Calculated properties

baddeleyite-type HfO2, In replacing Hf neighboring In replacing Hf, charge 0, atom: In with 7 O at 2.09 to 2.42 Å, part of the defect
functional: r²SCAN ΔSCF
remark: such values missed their lab check, which had only other elements
In 3d XPS chemical shift vs. In on the Hf site (q = -1): 0.58 eV
initial-state term of ΔEB(In 3d) (reference: In on the Hf site, defect charge -1): 0.58 eV
In 3d XPS shift due to final-state effects (referenced to indium substituting for hafnium in the -1 charge state): 0.00 eV

hydroxylated (0001) surface of α-Al2O3 with a bridging OH density of 15.3 nm⁻², O atom (in AlHO; bonded to H and Al) of the adsorbed product of the step (O)2AlMe* + H2O → (O)2Al(OH)* + CH4 (earlier: AlMe3 monomer binds at O-H and loses Me as CH4, then the grafted group loses Me as CH4 to another O-H), coverage 0.73 per nm²
functional: PBEsol ΔSCF on r²SCAN+rVV10 geometries
remark: not checked against measurements; the product may have lower forms
oxygen 1s core-electron binding energy shift (ΔCEBE) from O bonded to 2 H in gaseous H2O: -4.12 eV

OH-terminated α-cristobalite SiO2(101) with 4.9 OH nm⁻² as single silanols, reaction O-SiH2(NEt2)* + H2 → O-SiH3* + HNEt2 (co-reactant's ligand exchange; following O-H* + SiH2(NEt2)2 → O-SiH2(NEt2)* + HNEt2; the grafted Si is bonded to one O of the surface), 1.63 nm² cell
functional: HSE06-D3(BJ)//r²SCAN+rVV10 with a CCSD(T) cluster correction
remark: r2SCAN+rVV10 missed its lab check on barriers; a lower path may exist
transition-state energy above the adsorbed reactants: 2.07 eV
transition state energy ETS referenced to the non-interacting reactants: 2.02 eV
reverse barrier height measured from the adsorbed product state: 1.63 eV
overall activation energy (maximum energy increase from any state to any later state, including desorption): 2.07 eV

aqueous [VO(C6H5O7)(OH)(H2O)]⁻, distorted octahedral, singlet, ligand bound by 1 alcohol O and 2 carboxyl O, protonated at carboxyl O; ligand, in any protonation state: citrate
functional: B3LYP-D4/C-PCM with no outer waters
maximum harmonic frequency ω_max: 3804 cm⁻¹

N at the Σ9 (114)[1-10] symmetric tilt grain boundary in fcc Ir, 0.8 solute atoms per nm²
functional: GGA-PBEsol
remark: the same calculation in r2SCAN missed its lab check; a lower structure may exist
E_seg at the most stable site (reference: most stable site in bulk Ir, negative = bound): -1.75 eV

m-O2Zr, N replacing O neighboring Hf replacing Zr, charge +2, spin 1/2, on the O site with 3 Zr at a mean 2.09 Å, about C1 symmetry, nucleus: O with 1 Hf at 2.13 Å and 3 Zr at 2.14 to 2.29 Å, 2.61 Å from the atom with the most spin
functional: HSE06
¹⁷O Fermi contact term: -3.37 MHz
axial component of the ¹⁷O hyperfine tensor, (A∥ − A_iso)/2: -2.11 MHz
CQ(¹⁷O): -0.95 MHz
nuclear quadrupole coupling asymmetry η: 0.29
Voronoi spin population of the atom: 0.011 electrons
p-projected spin magnetization within the atom's PAW sphere: 0.009 electrons

germanium (100) surface in the 2×1 reconstruction with one hydrogen atom at each end of every dimer, etch step (*Ge)2(*GeH)GeCl + HCl(g) → (*Ge)2GeCl2 + *GeH2 (HCl breaking the Ge-Ge dimer bond), 1.28 nm² cell
functional: HSE06-D3(BJ)//r²SCAN+rVV10 with a ωB97M-V cluster correction
remark: r2SCAN+rVV10 missed its lab check on barriers
intrinsic activation barrier (referenced to the adsorbed reactants): 1.76 eV
transition state energy ETS referenced to the free reactants: 1.52 eV
ΔE‡_rev: 1.64 eV

a free-standing (101) film of 6 cation layers cut from anatase (I41/amd) TiO2, 2×1 cell, bare, doped with 2 Dy for Ti and 1 O vacancy per 39 Å² cell, dopants in the second cation layer
functional: r²SCAN+rVV10
remark: not checked against measurements
mean doping-induced bond-vector change in cation layer 1 from the dopant-side face: 0.42 Å
mean doping-induced bond-vector change in cation layer 2 from the dopant-side face: 0.78 Å
mean doping-induced bond-vector change in cation layer 3 from the dopant-side face: 0.27 Å
mean doping-induced bond-vector change in cation layer 4 from the dopant-side face: 0.07 Å
mean doping-induced bond-vector change in cation layer 5 from the dopant-side face: 0.03 Å
mean doping-induced bond-vector change in cation layer 6 from the dopant-side face: 0.01 Å

amorphous Si2N2O with 1.7 NH2, 3.4 OH and 3.4 NH per nm², reaction NH2* + N2H4 → NHNH2* + NH3 (surface group's replacement), 1.18 nm² cell
functional: transition-state theory on RPBE//r²SCAN+rVV10
remark: not checked against measurements; its edge-sharing tetrahedra may be unusually reactive; one patch of a glass that a learned potential made
log10 reaction rate (s⁻¹ per free site, from the gas, 1 Torr, 100 °C): -18.1
log10 reaction rate (s⁻¹ per free site, from the gas, 1 Torr, 200 °C): -14.2
log10 reaction rate (s⁻¹ per free site, from the gas, 1 Torr, 300 °C): -11.6
log10 reaction rate (s⁻¹ per free site, from the gas, 1 Torr, 400 °C): -9.8

SiH3Cl* → SiH3* + Cl* step on a NiSi(111) slab with Ni/Si termination and 1.9 acac per nm² already adsorbed, 1.54 nm² cell, acac: acetylacetonate
functional: RPBE//rev-vdW-DF2
remark: not checked against measurements
ΔE of reaction with adsorbates at infinite separation: -0.97 eV

aniline adsorbed on bare β-Si3N4(10-10), coverage 0.76 per nm², intact
functional: r²SCAN+rVV10
remark: at best metastable, as a reacted form is lower in r2SCAN+rVV10; a bond of the surface opens
net QTAIM charge of the adsorbate: 0.12 e
adsorption-induced vacuum level shift: -1.87 eV

interfacial S in the Mo(110)/two-layer graphene coincidence supercell, one solute atom per 1.12 nm², matched at 16:22 surface cells, rotated by 6.2°, graphene strained by -0.1% and -2.6%
functional: rev-vdW-DF2
remark: the same calculation in r2SCAN missed its lab check; an idealized interface, with no sites tried inside the graphene
Rice-Wang embrittlement energy per solute atom, signed negative for embrittlers and positive for cohesion enhancers, solute ending up on the Mo fracture surface: -1.73 eV

Al(C2H5)2(CH3O) at Al-terminated ZrAl3(110) (D0₂₃ phase)
functional: rev-vdW-DF2
remark: this method missed its lab check; some starts fell apart, so it may be short-lived
adsorption energy E_ads (negative = bound): -2.08 eV
formation energy relative to Al(s), CH4(g), H2O(g) and H2(g): 1.18 eV

periodic (001) heterostructure of alternating SrTiO3 and LaScO3 perovskite layers, 1 and 1 cation planes in turn, stress-free, space group Pc, pseudocubic axes a ≤ b
functional: LDA
remark: the same calculation in r2SCAN+rVV10 missed its lab check; the cell is polar, so this may be a frozen ferroelectric's response; omits the quantum motion that keeps real SrTiO3 non-polar
soft-mode frequency ωs in the a direction: 118 cm⁻¹
b-axis soft-mode frequency: 118 cm⁻¹
soft-mode frequency along the c axis: 65 cm⁻¹
soft-mode fraction of the ionic dielectric constant along a: 0.11
relative contribution of the soft mode to the lattice dielectric constant along b: 0.11
soft-mode fraction of the ionic dielectric tensor component ε_ion,cc: 0.13

zinc-blende ZnS [F-43m], Re on Zn's site
functional: HSE06
remark: spin-orbit coupling matters here, and is left out; less sure for a partly filled d or f shell; the host's gap may be too narrow
(1+/2+) level relative to the valence band maximum: 0.70 eV
(1+/2+) level's depth below the conduction band minimum: 2.68 eV
(0/1+) level relative to the valence band maximum: 2.24 eV
(0/1+) level's depth below the conduction band minimum: 1.13 eV

PF3 adsorbed on Al/Ru-terminated RuAl(110)
functional: detailed balance with unit sticking on RPBE//rev-vdW-DF2
remark: the same calculation in rev-vdW-DF2 missed its lab check on binding energies
log10 of the desorption rate constant in s⁻¹ at 200 °C: 1.5
log10 of the desorption rate constant in s⁻¹ at 300 °C: 4.1
log10 of the desorption rate constant in s⁻¹ at 400 °C: 5.8

a-GaZnO (Ga:Zn = 2:1), O atom (bonded to 2 Ga and 1 Zn at 1.82 to 1.99 Å) (the lower in coupling of 2 such), defect-free, quenched sample 6
functional: LAK on r²SCAN geometries
remark: such values missed their lab check; a learned potential made the glass; the sign means little, as η is near 1
electric quadrupole coupling constant C_Q of the O-17 nucleus: 4.92 MHz

amorphous InGaZnO4 of low density (5.53 g/cm³), In atom (neighbours O at 2.08, 2.11, 2.12, 2.12 and 2.15 Å; nearest metal Zn at 3.05 Å; 4.89 Å from the defect) at an O vacancy holding one H (charge 0; as H on metal; the missing O was bonded to 1 In, 1 Ga and 1 Zn; nearest metals Ga at 1.7 Å, Zn at 2.2 Å, In at 2.6 Å, Zn at 3.1 Å and Zn at 3.5 Å)
functional: r²SCAN
remark: not checked against measurements; a learned potential made the glass; this method's Ga and In couplings were 30 to 70% too small in two measured radicals; the isotropic part lacks core polarization; this form is never the stable one in HSE06
isotropic part of the ¹¹⁵In hyperfine tensor: 45.7 MHz
principal hyperfine parameter Aii of ¹¹⁵In (smallest in magnitude): 44.3 MHz
¹¹⁵In hyperfine coupling tensor principal component (intermediate in magnitude): 44.8 MHz
principal value of A(¹¹⁵In) with the largest magnitude: 48.0 MHz

O interstitial near the HfO2–Ge(001) interface, 0.5 Å into the Ge from interface 1, the upper (001) face of Ge against HfO2, bonded to 2 Ge at charge +2, bonded to 1 Ge + 1 Hf at charge -2
functional: TASK
remark: one site in one model; includes a wider rearrangement of the stack; not converged with the cell's size; the same calculation in HSE06 missed its lab check
Et − Ev (+2/0), Ge: 0.18 eV

decomposition of surface-bound CH3C(O)2CHC(O)O to surface-bound CH3C(O)2CHCO and oxygen adatom on Rh(100)
functional: optB88-vdW//rev-vdW-DF2
remark: the same calculation in rev-vdW-DF2 missed its lab check
activation energy from the adsorbed reactant: 1.05 eV

ZrSiO4 in non-crystalline form, one N2 molecule
functional: transition-state theory on r²SCAN+rVV10
remark: not checked against measurements; a learned potential made the glass; uncertain by an order of magnitude or more; a real film may be far more permeable; in some cells what the saddle joins is unconfirmed, or the barrier is only a lower bound for its path
log10 of the permeability coefficient in mol/(m·s·Pa) at infinite dilution and 25 °C, median over 5 simulation cells: -53.2
log10 of the permeability coefficient in mol/(m·s·Pa) at infinite dilution and 200 °C, median over 5 simulation cells: -39.4
log10 of the permeability coefficient in mol/(m·s·Pa) at infinite dilution and 400 °C, median over 5 simulation cells: -32.3
log10 of the permeability coefficient in mol/(m·s·Pa) at infinite dilution and 900 °C, median over 5 simulation cells: -25.1

AlP (F-43m) with Ge on 3.12% of the P sites (7.6×10²⁰ cm⁻³), periodic array of neutral dopants, at the undoped r2SCAN lattice, site symmetry -43m, no spin-orbit coupling
functional: HSE06 on r²SCAN geometries
remark: not checked against measurements; another form is close in energy, and other methods may prefer it; its carriers are neither clearly free nor bound; the valence band edge is ill-defined
computed mean energy of the second-lowest minority-spin Ge p level in the gap (above the valence band edge): 0.45 eV
computed bottom of the second-lowest minority-spin Ge p level in the gap (above the valence band edge): 0.45 eV
computed top of the second-lowest minority-spin Ge p level in the gap (above the valence band edge): 0.45 eV
filling of the second-lowest minority-spin Ge p level in the gap: 50 %
share on Ge of the second-lowest minority-spin Ge p level in the gap: 30 %

a-InGaZnO (In:Ga:Zn = 3:1:1), Ga atom (bonded to 6 O at 1.90 to 2.17 Å), defect-free, quenched sample 5
functional: LAK on r²SCAN geometries
remark: such values missed their lab check; a learned potential made the glass
nuclear quadrupole coupling constant C_Q of ⁷¹Ga: 7.4 MHz

Cu [No. 225], Zn impurity on the (111) surface, unreconstructed, with the B step (close-packed, with a triangular microfacet), on the vicinal (332) surface with terraces 11.7 Å wide, one Zn per 7.6 Å of step, with Zn as an adatom on the terrace, in an hcp hollow
functional: GGA-PBEsol
vertical distance above the unrelaxed terrace plane: 1.85 Å
nearest Zn–Cu separation: 2.41 Å